Crystal & Method & Hf spin moment [μ_B] & Co spin moment [μ_B] \\
\hline
CsCl-type CoHf & LDA & 0.00 & 0.00 \\
C15 Co₂Hf & r²SCAN+rVV10 & 0.27 & 1.33 \\